Calculated properties

Within r2SCAN+rVV10, the reaction P-O + CH3OH → P-OCH3 + H-O of one molecule with one P-O bond in phosphosilicate glass (PSG) with P:Si = 1:8 (Si32P4O74 model) (at one 1.56 Å bond picked as typical, with the attacked P bonded to 4 O, and the leaving O to 1 P and 1 Si at an angle of 124° to the bond, in the product) (remark: the glass is a bond-switching model; the search may have missed a lower form) is found to have a distance between the attacked P and the leaving O of 2.65 angstrom, a r(P_attacked–O_molecule) of 1.55 angstrom, a distance between the attacking molecule's oxygen and the transferring hydrogen of 2.72 angstrom and an O(leaving)–H(transferred) distance of 1.00 angstrom.